DFT results

With DFT-r2SCAN, we obtain for NbNiZn (P-62m, no. 189) an average Bader charge of Nb of 0.93 e, an average Bader charge of Ni of -0.72 e and an average Bader charge of Zn of -0.20 e.